Computed values

Q: What does HSE06 ΔSCF on r2SCAN+rVV10 geometries give for a surface Ga atom (bonded to 3 As, and to O of the adsorbate; 0.5 Å below the adsorbate-free surface's top heavy atom) beside intact adsorbed EtOH on bare (110) face of GaAs (θ = 0.74 nm⁻²) (remark: its lab check passed, but had no case like this; its calibration, in a metal, may not carry over)?
A: The Ga 2p3/2 binding energy (referenced to the vacuum level of the adsorbate-free surface, calibrated to one measured line) is 1122.02 eV.

Task: estimate the r2SCAN ΔSCF on r2SCAN+rVV10 geometries result for a surface Ga atom (bonded to 3 N and F; 1.8 Å below the surface's top heavy atom; one of 6 alike) of GaN(0001) surface with three F atoms per four surface Ga atoms (remark: its lab check passed, but had no case like this; the slab has an unscreened polarization field; its calibration, in a metal, may not carry over).
Answer: Ga 2p3/2 core ionization energy (vacuum-level reference, calibrated using one measured peak) 1124.56 eV

Task: estimate the PBEsol ΔSCF on r2SCAN+rVV10 geometries result for a surface Ga atom (bonded to 4 O; 2.0 Å below the surface's top heavy atom; one of 2 alike) of amorphous InGaZnO4 with 6.9 OH per nm² (remark: its lab check passed, but had no case like this; one small patch, and a learned potential made the glass; the surface is metastable, as it has a lower form; its calibration, in a metal, may not carry over).
Answer: Ga 2p3/2 core ionization energy (vacuum-level reference, calibrated using one measured peak) 1121.70 eV

Task: estimate the PBEsol ΔSCF on r2SCAN+rVV10 geometries result for a surface Ga atom (bonded to 4 O; 1.5 Å below the surface's top heavy atom; one of 4 alike) of clean β-Ga2O3(010) slab (remark: its lab check passed, but had no case like this; the surface is metastable, as it has a lower form; its calibration, in a metal, may not carry over).
Answer: Ga 2p3/2 core ionization energy (vacuum-level reference, calibrated using one measured peak) 1122.76 eV

Task: estimate the PBEsol ΔSCF on r2SCAN+rVV10 geometries result for a Ga atom (bonded to 3 F, and to O of the surface) of intact adsorbed GaF3 on hydroxylated α-Al2O3(0001) termination with 15.3 μ-OH/nm² (θ = 0.73 nm⁻²) (remark: its lab check passed, but had no case like this; its calibration, in a metal, may not carry over).
Answer: Ga 2p3/2 binding energy (referenced to the vacuum level of the adsorbate-free surface, calibrated to one measured line) 1122.87 eV

Task: estimate the PBEsol ΔSCF on r2SCAN+rVV10 geometries result for a Ga atom (bonded to 3 C, and to O of the surface) of intact adsorbed GaEt3 on Ir(111) with one fcc-bound O atom per four top-layer Ir atoms (2×2 periodicity) (θ = 0.98 nm⁻²) (remark: its lab check passed, but had no case like this; its calibration, in a metal, may not carry over; at best metastable, as a reacted form is lower).
Answer: Ga 2p3/2 XPS peak position on a Fermi-referenced binding-energy scale calibrated with one measured line 1115.48 eV